| Compound | Symmetry | Case | Method | Remark | Result |
|---|---|---|---|---|---|
| Sc4Ru2GaSn | R-3m | As_Sn defect, 1 in 4 | r2SCAN+SOC | - | density of states within about 0.4 eV of the Fermi energy 0.484 states/eV per atom |
| Ba2Sr2P2O | I4/mmm | (100) slab, 4.8 Å film | r2SCAN | - | average nearest-neighbor distance ⟨dNN⟩ 2.777 Å; film thickness measured between the outermost atomic centers 3.516 Å; separation of the closest pair of atoms 2.403 Å |
| Co2AgCu2 | R3m | - | BEEF-vdW | - | density of states within about 0.4 eV of the Fermi energy 0.860 states/eV per atom; spin polarisation in the vicinity of the Fermi level -65.73 %; maximum spin magnetic moment on a single atom 1.708 μ_B |
| FeSeS | P213 | (001) slab, 13.8 Å film | HSE12 | - | EA 3.41 eV |
| cubic Laves phase YbCo2 | - | neutral Va_Co defect, 24-atom cell | PBEsol | - | spin polarisation in the vicinity of the Fermi level -54.88 %; maximum spin magnetic moment on a single atom 1.350 μ_B |
| Pt3Se4 | R-3m | Cl_Se defect (site 2 of 2), 1 in 16 | HISS | - | density of states within about 0.4 eV of the Fermi energy 0.227 states/eV per atom |
| SrYPb6 | Fm-3m | - | PET-OMAD-S (machine-learned potential) | - | bulk modulus K 46 GPa |
| HfTi3Ir2Al16 | I4mm | - | TM | doubtful: it includes the strain energy of another functional's geometry | formation energy -0.45 eV/atom |
| Ru2Ni2Cu3 | R3m | Ag substituting for Ru (next to 6 Cu and 6 Ru), 25% Ag | r2SCAN | - | density of states within about 0.4 eV of the Fermi energy 0.905 states/eV per atom |
| Zr5Ge3N | P63/mcm | - | HISS | - | density of states within about 0.4 eV of the Fermi energy 0.332 states/eV per atom; polycrystalline shear modulus in the Voigt-Reuss-Hill approximation 114.2 GPa; Hill-averaged Young's modulus 278.0 GPa; elastic stiffness c11 340.8 GPa; elastic stiffness c12 97.27 GPa; elastic stiffness c13 74.01 GPa |
| TbB6 | Pm-3m | (111) surface, 9.4 Å film | PBEsol | doubtful | density of states within about 0.2 eV of the Fermi energy 0.911 states/eV per atom |
| Mg3Rh3In | R-3m | neutral In interstitial, 28-atom cell, from the pure elements | PET-OMAD-S (machine-learned potential) | - | formation energy E_f -0.81 eV |
| CdHgZn4S6 | P3m1 | neutral Va_S defect (site 1 of 6), 36-atom cell | HSE06 | - | calculated widest band gap in the vicinity of the Fermi level 2.342 eV; calculated HOMO-LUMO energy gap ΔEHL 2.342 eV |
| carbon | R-3m | S_C defect (site 2 of 2), 1 in 52 | r2SCAN+rVV10 | - | calculated HOMO-LUMO energy gap ΔEHL 0.028 eV |
| RuNiAl12 | Amm2 | - | r2SCAN+SOC | - | density of states within about 0.4 eV of the Fermi energy 0.373 states/eV per atom |
| CaNiIn2 | Cmcm | - | vdW-DF3-opt2 | - | density of states within about 0.2 eV of the Fermi energy 0.463 states/eV per atom |
| RbLiSiF6 | P312 | neutral O_i defect, 27-atom cell | HSE06 | - | calculated widest band gap in the vicinity of the Fermi level 6.696 eV; calculated HOMO-LUMO energy gap ΔEHL 6.696 eV |
| RuCuAl6 | P2/m | neutral Cu_Ru defect, 32-atom cell, from the pure elements | HSE06 | doubtful: it includes the strain energy of another functional's geometry | formation energy E_f 1.26 eV |
| CuAgGeS3 | P1 | - | TPSSh | - | calculated bandgap energy 1.02 eV |
| lead hexafluorozirconate | Cmme | (110) slab, 9.3 Å film | PET-OMat-S (machine-learned potential) | - | surface energy σ 0.27 J/m² |
| TlCr5S8 | C2/m | neutral Va_Cr defect (site 2 of 3), 28-atom cell, from the pure elements | LDA | not the ground state; doubtful: it includes the strain energy of another functional's geometry | formation energy E_f 2.46 eV |
| InGa2B2Sb5 | R3m | - | PBEsol | - | density of states within about 0.2 eV of the Fermi energy 0.126 states/eV per atom |
| ditantalum pentoxide | Pbam | neutral Va_O defect (site 1 of 3), 28-atom cell | r2SCAN | - | mean outward NN displacement Δr around the defect -0.011 Å; max. displacement of host atoms 0.218 Å |
| AuCu | Pmma | Ga_Au defect, 1 in 16 | PBEsol | - | density of states within about 0.4 eV of the Fermi energy 0.295 states/eV per atom |